Calculated properties

At the DFT (PBEsol) level, hexagonal ordered Li₃As₀.₅Sb₀.₅ (P6̄m2, No. 187) shows a volume of 17.5 Å³ per atom.

At the DFT (PBEsol) level, orthorhombic ordered Zr₀.₂₅Ti₀.₇₅B (Pmm2, No. 25) shows a volume of 11.1 Å³ per atom.

According to r²SCAN+D4, LaBiO2S (P21/m) has a volume of 20.1 Å³ per atom.

At the N12 level, monoclinic Cu₅Pt (P2/m, No. 10) shows a volume of 12.2 Å³ per atom.